Computed values

## ZnSiN2 [R3m]
r²SCAN results
theoretical band gap: 1.1 eV

## LiZrRhSn [F4̄3m, #216]
HSE06 results
theoretical band gap: 1.8 eV